Computed values

crystal	space group	case	functional	theoretical energy band gap [eV]
trigonal W2Ru7Co	P3m1, #156	-	HSEsol	0.00
tetragonal Ga7N2P5	I-4m2, #119	+2.25% uniaxial strain along [001], other dimensions held	SCAN+rVV10	0.53
Sc3TaCo4	P4/mmm	+2% biaxial strain in the (001) plane	LDA	0.00
tetragonal MnCo4Pd4	I4/mmm, #139	-	WC	0.00